Sc4PdZnAl2 intermetallic in R-3m, neutral zinc vacancy, 32-atom host supercell | BEEF-vdW | N(E) within ~0.4 eV of EF: 0.763 states/eV per atom
Nb5Fe4Si4 (niobium iron silicide) in I4/m, neutral iron-on-silicon antisite, 26-atom host supercell | TM | N(E) within ~0.4 eV of EF: 0.822 states/eV per atom | spin polarization near the Fermi level: -12.21 % | total spin moment ms of the cell: 14.07 Bohr magnetons | largest atomic spin magnetic moment: 1.769 Bohr magnetons
CaLaCd2 intermetallic in Fm-3m | DFT (LDA) | N(E) within ~0.4 eV of EF: 0.672 states/eV per atom
MgAlB4 (magnesium aluminum boride) in P6/mmm, substitutional silver on the magnesium site, sublattice concentration 1/4 | r2SCAN+D3(BJ) | N(E) within ~0.4 eV of EF: 0.128 states/eV per atom
RuCo2Ni3Cu2 intermetallic in C2/m | DFT-r2SCAN | N(E) within ~0.4 eV of EF: 0.822 states/eV per atom | spin polarization near the Fermi level: -47.08 % | largest atomic spin magnetic moment: 2.056 Bohr magnetons | mixing energy relative to RuNi5Cu2 and RuCo5Cu2 in the Immm structure: 3.641 meV atom⁻¹
Ba8RhAu4 in R-3m, In substituting for Au (site 1 of 2), 1 in 8 | DFT-PBEsol | N(E) within ~0.4 eV of EF: 0.784 states/eV per atom
CoAl6Si2 (cobalt aluminum silicide) in P-62m, substitutional germanium on the silicon site, 8.33% Ge doping | TASK | N(E) within ~0.4 eV of EF: 0.207 states/eV per atom
Ta2Nb2V3C7 (tantalum niobium vanadium carbide) in R-3m | rev-vdW-DF2 | N(E) within ~0.4 eV of EF: 0.468 states/eV per atom
SrNb6Sn6 intermetallic in P6/mmm | optB88-vdW | N(E) within ~0.4 eV of EF: 0.592 states/eV per atom
Co3Cu4 intermetallic in R3m | WC | N(E) within ~0.4 eV of EF: 0.722 states/eV per atom | spin polarization near the Fermi level: -51.84 % | largest atomic spin magnetic moment: 1.576 Bohr magnetons
Au7Sb3 in C2/m, Bi substituting for Sb (10-fold site), 8.33% Bi | DFT-HSE06 | N(E) within ~0.4 eV of EF: 0.303 states/eV per atom
HfZnGa2 intermetallic in P4/mmm | WC | N(E) within ~0.4 eV of EF: 0.276 states/eV per atom
YTiPt6 intermetallic in P4/mmm, neutral platinum vacancy (next to 8 Pt and 4 Ti), 32-atom host supercell | DFT-PBEsol | N(E) within ~0.4 eV of EF: 0.484 states/eV per atom
Zr6RuBi2 intermetallic in P31m, substitutional scandium on the zirconium site (13-fold site), sublattice concentration 1/18 | DFT-PBEsol | N(E) within ~0.4 eV of EF: 0.934 states/eV per atom
Ta2W4CN5 in P3m1 | TPSS | N(E) within ~0.4 eV of EF: 0.336 states/eV per atom
Sc4As3Te in P6_3/mmc, substitutional bismuth on the arsenic site (site 1 of 2), 16.7% Bi doping | r2SCAN+SOC | N(E) within ~0.4 eV of EF: 0.372 states/eV per atom
Ti2AlC MAX phase in P6_3/mmc, substitutional tin on the aluminum site, 25% Sn doping | optB88-vdW | N(E) within ~0.4 eV of EF: 0.416 states/eV per atom
WRuNi2 in P4/mmm | DFT (LDA) | N(E) within ~0.4 eV of EF: 0.756 states/eV per atom
TaSe2 in P-6m2, Cl substituting for Se (site 1 of 4), 1 in 24 | rVV10 | N(E) within ~0.4 eV of EF: 0.673 states/eV per atom
LaZnSi (lanthanum zinc silicide) in P6_3/mmc, substitutional germanium on the silicon site, sublattice concentration 1/12 | DFT-r2SCAN | N(E) within ~0.4 eV of EF: 0.561 states/eV per atom
Ta3NbC2N2 in Pmm2 | r2SCAN+SOC | N(E) within ~0.4 eV of EF: 0.484 states/eV per atom
Pd3Au2AgSn6 in C2/m, Cd substituting for Sn (next to 2 Ag, 1 Au and 3 Pd), 1 in 18 | MS-B86bl | N(E) within ~0.4 eV of EF: 0.364 states/eV per atom
MgNi2AuN (magnesium nickel gold nitride) in P4/mmm, substitutional arsenic on the nitrogen site, 25% As doping | DFT-r2SCAN | N(E) within ~0.4 eV of EF: 0.503 states/eV per atom
Hf2TiTaN (hafnium titanium tantalum nitride) in P4/mmm, neutral titanium-on-tantalum antisite, 30-atom host supercell | DFT-PBEsol | N(E) within ~0.4 eV of EF: 0.789 states/eV per atom
PdAuCu2In4Sn8 in C2/m | WC | N(E) within ~0.4 eV of EF: 0.452 states/eV per atom
Pd3NiSe8 (palladium nickel selenide) in C2/m | rVV10 | N(E) within ~0.4 eV of EF: 0.462 states/eV per atom | shear modulus (VRH average): 24.66 GPa | Young's modulus E in the Hill approximation: 65.35 GPa | isotropic Poisson ratio (VRH): 0.325
PtPdNi2 intermetallic in P4/mmm, neutral nickel vacancy, 32-atom host supercell | DFT-PBEsol | N(E) within ~0.4 eV of EF: 1.505 states/eV per atom | spin polarization near the Fermi level: -42.10 % | largest atomic spin magnetic moment: 0.821 Bohr magnetons
Y5InAl4 intermetallic in P4/mmm | DFT-PBEsol | N(E) within ~0.4 eV of EF: 0.458 states/eV per atom
BaPdAg2Ga4 in R-3m, Li substituting for Pd, 1 in 4 | optB88-vdW | N(E) within ~0.4 eV of EF: 0.394 states/eV per atom
Hf4NbCN4 in R3m, neutral interstitial hydrogen atom, 30-atom host supercell | r2SCAN-L | N(E) within ~0.4 eV of EF: 0.300 states/eV per atom
Sr6AgCu intermetallic in P-31c, substitutional cadmium on the silver site, sublattice concentration 1/4 | DFT-r2SCAN | N(E) within ~0.4 eV of EF: 0.925 states/eV per atom
Nb2Mo3S7Se3, 2D sheet | DFT-PBEsol (remark: doubtful: the average over energy may be far from the value at the Fermi level itself, and can even change the other way) | N(E) within ~0.4 eV of EF: 0.347 states/eV per atom